DFT results

| crystal | symmetry | system | functional | remark | result |
|---|---|---|---|---|---|
| hafnium boride (HfB2) | P6/mmm, No. 191 | V in solid solution, rich limits set by the pure elements or spontaneous vacancies, ignoring other compounds | PBEsol on r2SCAN geometries | the same calculation in r2SCAN missed its lab check; may not be converged with the cell's size; this route is in doubt | Hf-rich equilibrium activation enthalpy of diffusion via V_Hf, with its most stable site as the zero of energy 10.97 eV; Q (V_Hf mechanism, equilibrium, B-rich, from the most stable site) 7.73 eV |
| HfC | Fm-3m | dissolved Y, rich limits set by the pure elements or spontaneous vacancies, ignoring other compounds | RPBE on r2SCAN geometries | the same calculation in r2SCAN missed its lab check; this route is in doubt | Hf-rich equilibrium activation enthalpy of diffusion via V_Hf, with its most stable site as the zero of energy 11.60 eV; Q (V_Hf mechanism, equilibrium, C-rich, from the most stable site) 10.48 eV |